Simulation summary

* GaP (gallium(III) phosphide), substitutional zirconium impurity at the gallium site, charge -1, spin 1, about Td symmetry, nucleus: P with 4 Ga at 2.35 to 2.36 Å, 9.74 Å from the atom with the most spin, mean of 12 alike: PBEsol on HSE06 geometries (remark: a mean over unlike nuclei or directions) Voronoi atomic spin population ρ 0.003 electrons
* amorphous In-Ga-O with In:Ga = 1:5, O atom (bonded to 3 Ga at 1.83 to 2.00 Å), non-defective cell, melt-quench realization 3: LAK on r2SCAN geometries (remark: such values missed their lab check; a learned potential made the glass) ¹⁷O C_Q 3.97 MHz